We ran rev-vdW-DF2 on a two-dimensional structure of CdNi2Br6 (C2/m, #12) (layer count 2) and found that its net spin moment is 0.44 μ_B/atom. We ran WC on Cs2TiPCl (P-6m2) and found that its net spin moment is 0.38 μ_B/atom. We ran DFT-PBEsol on the Heusler MnRh2Sn (110) surface (8.8 Å thick layer) and found that its net spin moment is 1.09 μ_B/atom. When the Fe2CoNi (110) surface (P4/mmm, #123) (4.1 Å thick layer) is calculated with AM05 (remark: doubtful: the cells may differ in a second way, such as a distortion that only some of them made, so their differences needn't come from the stated change), the net spin moment is 2.03 μ_B/atom. We ran DFT (LDA) on the MnCo2Ni (110) surface (Pmm2, #25) (8.2 Å thick layer) and found that its net spin moment is 1.68 μ_B/atom. When a two-dimensional structure of TiPS3 (R-3, #148) (layer count 3) is calculated with DFT-r2SCAN (remark: doubtful), the net spin moment is 0.20 μ_B/atom. When the CoCu2 (110) surface (C2/m, #12) (9.4 Å thick layer) is calculated with DFT-PBEsol, the net spin moment is 0.54 μ_B/atom. We ran DFT-PBE on a (110) thin film of NiPt (approx. thickness: 12 Å, orientation: {100} (parent cubic basis)) and found that its net spin moment is 0.57 μ_B/atom. When a (10-10) thin film of TaN (~8 Å thick, outermost Ta replaced by Mo) is calculated with DFT-PBE, the net spin moment is 0.09 μ_B/atom. We ran DFT-r2SCAN on the (11-20) surface of MgMnMo2N4 (P-3m1) (5.7 Å film) and found that its net spin moment is 0.34 μ_B/atom. We ran PBE+U on the (110) surface of CrTaO4 (I41md) (9.3 Å film) and found that its net spin moment is 0.50 μ_B/atom. When the (110) surface of Heusler VMn2Al (Fm-3m) (6.2 Å film) is calculated with r²SCAN+rVV10 (remark: doubtful), the net spin moment is 1.03 μ_B/atom. When a (111) thin film of Co (~10 Å thick, outermost Co replaced by Ru) is calculated with DFT-PBEsol, the net spin moment is 0.79 μ_B/atom. When the FeCoB2 (010) surface (Amm2, #38) (8.6 Å thick layer) is calculated with DFT-PBE, the net spin moment is 0.40 μ_B/atom. When Mg2CdCuZn4O8 (Pm, #6) is calculated with PBE+U+D3(BJ), the net spin moment is 0.06 μ_B/atom. We ran PBE+D3(BJ) on a two-dimensional structure of SbVN2Cl2 (R3m, #160) (layer count 2) and found that its net spin moment is 0.05 μ_B/atom. When the (001) surface of α-Sr2VO4 (I4/mmm) (6.3 Å film) is calculated with AM05, the net spin moment is 0.10 μ_B/atom. When a (100) thin film of CoPt2Ni3 (approximately 13 Å thick, indexed in the ordered unit cell, with Ru on the outermost Pt sites) is calculated with DFT-PBE, the net spin moment is 0.86 μ_B/atom. When Zr3VO8 (Immm, #71) is calculated with DFT-PBE, the net spin moment is 0.08 μ_B/atom. When the full-Heusler TiCo2Sn (110) surface (6.4 Å thick layer) is calculated with DFT (LDA), the net spin moment is 0.00 μ_B/atom. When the B20 MnSi (001) surface (P2_13, #198) (4.5 Å thick layer) is calculated with BLYP, the net spin moment is 1.06 μ_B/atom. We ran DFT-PBE on Ni2O3 (R-3c, #167) and found that its net spin moment is 0.20 μ_B/atom. We ran PW91 on Li2CuMoWO8 (P1, #1) and found that its net spin moment is 0.08 μ_B/atom. We ran rev-vdW-DF2 on V2MnCo (P4/mmm, #123) and found that its net spin moment is 0.40 μ_B/atom. We ran DFT-PBEsol on TiVO4 (I-4m2, #119) and found that its net spin moment is 0.16 μ_B/atom. When the (010) surface of RbCuBr3 (Pbcn) (12.2 Å film) is calculated with DFT-r2SCAN (remark: not the ground state), the net spin moment is 0.20 μ_B/atom. When a (001) thin film of NiFe (approximately 9 Å thick, {110} in cubic notation, with copper replacing the outermost iron) is calculated with DFT-r2SCAN, the net spin moment is 1.44 μ_B/atom. We ran DFT-PBEsol on the (110) surface of NiAg (Pm-3m) (4.2 Å film) and found that its net spin moment is 0.24 μ_B/atom. We ran DFT-PBE on Fe2As (P-62m) and found that its net spin moment is 1.03 μ_B/atom. When a two-dimensional structure of MnBiInTe4 (R3m, #160) (number of layers: 1) is calculated with DFT (LDA), the net spin moment is 0.70 μ_B/atom. When CrTaSe4 (Pmn2_1, #31) is calculated with rev-vdW-DF2, the net spin moment is 0.45 μ_B/atom. When MnTiS2Br2 (Pmm2, #25) is calculated with rev-vdW-DF2, the net spin moment is 0.67 μ_B/atom.